DFT results

amorphous Al₂O₃ surface at a coverage of 7.2 OH per nm², surface Al atom (bonded to 5 O; 1.9 Å below the adsorbate-free surface's top heavy atom) beside intact adsorbed CF2, adsorption density 0.90 nm⁻² by HSE06 ΔSCF on r2SCAN+rVV10 geometries (remark: its lab check passed, but had no case like this; one small patch, and a learned potential made the glass; the surface is metastable, as it has a lower form; its calibration, in a metal, may not carry over; at best metastable, as a reacted form is lower; a bond of the surface opens) -> binding energy Eb of the aluminum 2p3/2 level with respect to the vacuum level of the surface without adsorbates (calibrated to one measured line) 79.67 eV